Computed values

TiNb10 (space group C2/m), (001) surface, 6.2 Å film | HSE06 hybrid DFT | theoretical band-gap energy: 0.0 eV